First-principles data

Ge3SiO8 (space group P2) | DFT (PBE) | lattice constant a: 4.309 Å | lattice constant b: 5.331 Å | lattice constant c: 4.760 Å | density: 5.680 g/cm³ | mean distance to the nearest neighbour: 1.841 Å | β of the conventional cell: 90.73 °
Ge7 Sn1 Te8 (space group Cm) | rVV10 | hole mass (harmonic mean over directions): 1.647 m_e
marcasite-type RuSb2 | DFT (PBEsol) | longest distance from Ru to its first shell of neighbours: 2.646 Å
Ag2 Cu1 Sn1 (space group Pmm2), -2% biaxial strain in the (001) plane | DFT (PBE) | energy relative to the unstrained cell: 5.284 meV/atom | mean in-plane stress, positive in tension: -2.094 GPa
Ba2 O6 Ti1 Zr1 (space group Pmm2), -3% biaxial strain in the (001) plane | DFT (PBE) (remark: doubtful) | hole mass (harmonic mean over directions): 1.316 m_e
Ge1 O8 Ti3 (space group R3m), +3.6% biaxial strain in the (0001) plane, other dimensions held | DFT (PBEsol) | energy relative to the unstrained cell: 36.75 meV/atom | mean in-plane stress, positive in tension: 6.766 GPa
Br3 Li2 (space group R-3c), on the lattice of Li2I3 | DFT (PBEsol) | density of states within about 0.2 eV of the Fermi level: 1.391 states/eV per atom
Br1 F1 Mg1 (space group P6_3/mmc), +2.4% uniaxial strain along [1-100] | HSE06 hybrid DFT | theoretical smallest direct gap: 5.151 eV
Ag1 Au4 Ga1 La2 (space group R-3m) | RPBE+D3 (remark: doubtful: it includes the strain energy of another functional's geometry) | formation energy: -0.71 eV/atom
Br3 Cr1 In1 (space group P2_1/c), -0.5% biaxial strain in the (001) plane | rev-vdW-DF2 (remark: doubtful: the gap is so narrow that the bands may be inverted) | hole mass (harmonic mean over directions): 1.505 m_e
La5Pb3 (space group P63/mcm), +2.4% biaxial strain in the (0001) plane | r2SCAN meta-GGA | lattice constant a: 9.815 Å | lattice constant c: 6.988 Å | density: 7.497 g/cm³ | mean distance to the nearest neighbour: 3.374 Å | shortest distance from La to its first shell of neighbours: 3.334 Å | longest distance from La to its first shell of neighbours: 4.245 Å
Al4 As1 Sb3 (space group R3m), +3% biaxial strain in the (0001) plane | PET-OMat-S+D3(BJ) (machine-learned potential) | lowest optical phonon at the zone centre (negative if imaginary): 40.96 cm⁻¹
Ag1 La2 Sb4 Zn1 (space group P-4m2) | DFT (PBE) | formation energy: -0.73 eV/atom
ScBi2GaO6 (space group R3), -1.5% uniaxial strain along [0001] | DFT (PBE) | energy relative to the unstrained cell: 1.247 meV/atom | uniaxial stress, positive in tension: -1.996 GPa
Al1 N4 Sc2 Y1 (space group P1), P1 order with 50% unlike pairs | SCAN (remark: doubtful: it includes the strain energy of another functional's geometry) | formation energy: -1.83 eV/atom
Al1 Hf1 Ni1 (space group P-62m) | WC (remark: doubtful: it includes the strain energy of another functional's geometry) | formation energy: -0.66 eV/atom
Ca1 Fe2 O8 Sb2 Sr2 (space group I4/mmm) | HSE06 hybrid DFT | net magnetic moment: 0.53 μB/atom
Hf1 O8 Ti3 (space group Pm) | GW (G₀W₀@PBE) | theoretical band gap: 5.03 eV
Ga2 Hg3 Pt3 (space group Pmm2) | DFT (PBE) | density of states within about 0.2 eV of the Fermi level: 0.329 states/eV per atom
Mn1 Te2 Zn1 (space group Pmmm) | DFT (PBE) (remark: doubtful: it includes the strain energy of another functional's geometry) | formation energy: -0.12 eV/atom
Co1 Cr1 O4 (space group Cmcm), +1.6% biaxial strain in the (010) plane | DFT (PBE) (remark: doubtful) | density of states within about 0.4 eV of the Fermi level: 0.551 states/eV per atom | spin polarisation near the Fermi level: -86.91 %
As8 B5 In3 (space group Pm) | DFT (PBE) | formation energy: 0.24 eV/atom
Cd2 S1 Se3 Sn2 (space group R3m), +1% biaxial strain in the (10-10) plane | DFT-LDA | lattice constant c: 39.33 Å | density: 6.510 g/cm³ | mean distance to the nearest neighbour: 2.796 Å | shortest distance from Cd to its first shell of neighbours: 2.705 Å | longest distance from Cd to its first shell of neighbours: 2.834 Å | strain normal to the (10-10) plane: -1.159 %
B3 MgO | GW (G₀W₀@LDA) | theoretical band gap: 6.20 eV; vs experiment: MgO (Fm-3m): band gap = 7.7 eV (approximate)